Al6Ta [I4/mmm] was studied in MACE-MPA-0 (machine-learned potential), where its softest optical mode frequency at q = 0 (negative if unstable) equals 44.88 cm⁻¹.
Within PET-OMAD-S (machine-learned potential), HfMoN2 [P-6m2] is found to have a softest optical mode frequency at q = 0 (negative if unstable) of 144.1 cm⁻¹.
SSb4Te5 [C2/m] was studied in rVV10, where its softest optical mode frequency at q = 0 (negative if unstable) equals 14.76 cm⁻¹.
Within rVV10, HfZrS2Te2 [C2/m] is found to have a softest optical mode frequency at q = 0 (negative if unstable) of 58.23 cm⁻¹.
Within MACE-MPA-0 (machine-learned potential), CoIr5 [P-62m] (remark: not the ground state) is found to have a softest optical mode frequency at q = 0 (negative if unstable) of 107.2 cm⁻¹.
Within DFT-PBEsol, As3CuGe2 [Cc] is found to have a softest optical mode frequency at q = 0 (negative if unstable) of 53.34 cm⁻¹.
Al8Cu [I4/mmm] was studied in PET-OMAD-S (machine-learned potential), where its softest optical mode frequency at q = 0 (negative if unstable) equals 79.95 cm⁻¹.
Within MACE-MPA-0 (machine-learned potential), C2Hf3O [C2/m] is found to have a softest optical mode frequency at q = 0 (negative if unstable) of 93.22 cm⁻¹.